First-principles data

When AgAuCl<sub>4</sub> (silver tetrachloroaurate) [C2/m] (uniaxial strain ∥ [001]: +4.5%, transverse dimensions constant) is calculated with r²SCANh, the calculated smallest direct gap is 1.952 eV.
When hexagonal La2O3 [P-3m1] (+1.2% shear strain between [0001] and [1-100]) is calculated with TASK, the calculated smallest direct gap is 5.389 eV. In the lab, La2O3 (C-form, Ia-3) shows an optical gap of 5.6 eV (film, onset of strong absorption, UV absorption edge).